Simulation summary

| Crystal | Case | Method | Remark | Quadrupole coupling C_Q of ¹⁷O [MHz] | Field-gradient asymmetry η |
|---|---|---|---|---|---|
| amorphous InGaZnO4 (a-InGaZnO4) | O atom (bonded to 1 In, 1 Ga and 1 Zn; to 1 In, 1 Ga and 2 Zn without the defect; 2.60 Å from the defect) at an O vacancy holding two H (charge +2; as one H on metal and a hydroxyl; the missing O was bonded to 1 In, 1 Ga and 1 Zn; nearest metals Zn at 1.9 Å, Ga at 2.0 Å, In at 2.5 Å, Ga at 2.7 Å and Ga at 3.1 Å) | r²SCAN | such values missed their lab check; a learned potential made the glass | 5.35 | 0.29 |